TASK run on a Ga vacancy with added H near the interface of SiO2 on the polar faces of GaN, 3.3 Å into the GaN from interface 1, the Ga face, (0001), of GaN against SiO2 (remark: one site in one model; one charge is only metastable; the defect moves or rebonds away from this site; a broken-symmetry spin state; the same calculation in HSE06 missed its lab check) finished: transition level above valence band of GaN (+2/+1) = -0.81 eV
HSE run on Ga vacancy near the Al₂SiO₅/GaN(0001) interface, 3.5 Å into the GaN from interface 1, the Ga face, (0001), of GaN against Al2SiO5 (remark: one site in one model; a metastable level; includes a wider rearrangement of the stack; this method missed its lab check) finished: transition level above valence band of GaN (+1/0) = 2.31 eV
TASK run on an N vacancy near the interface of HfO2 on GaN(0001), 1.5 Å into the GaN from interface 1, the Ga face, (0001), of GaN against HfO2, at a site bonded to 4 Ga (remark: one site in one model; a metastable level in HSE06; the same calculation in HSE06 missed its lab check) finished: transition level above valence band of GaN (0/-1) = 2.18 eV
TASK run on vacant Ga site near the interface of pseudomorphic Al₀.₂₅Ga₀.₇₅N on GaN(0001), 3.6 Å into the GaN from interface 1, the Ga face, (0001), of GaN against Al0.25Ga0.75N, at a site bonded to 4 N (remark: one site in one model; a metastable level in HSE06; a broken-symmetry spin state; the same calculation in HSE06 missed its lab check) finished: transition level above valence band of GaN (+1/0) = 0.07 eV
HISS run on vacant Ga site near the interface of pseudomorphic Al₀.₅Ga₀.₅N on GaN(0001), 1.6 Å into the Al0.5Ga0.5N from interface 1, the Ga face, (0001), of GaN against Al0.5Ga0.5N, at a site bonded to 4 N (remark: one site in one model; the defect moves or rebonds away from this site; the same calculation in HSE06 missed its lab check) finished: transition level above valence band of GaN (+3/0) = 1.00 eV
r²SCAN run on an N dangling bond (backed by two Si and one Ga) with added F near the interface of Si3N4 on the polar faces of GaN, 1.3 Å into the amorphous Si3N4 from interface 1, the Ga face, (0001), of GaN against Si3N4 (remark: one site in one model; the glass itself may hold the carrier; a lower structure may be missing; the passivant doesn't stay bonded at the defect; the defect moves or rebonds away from this site; the same calculation in HSE06 missed its lab check) finished: transition level above valence band of GaN (-1/-2) = 0.93 eV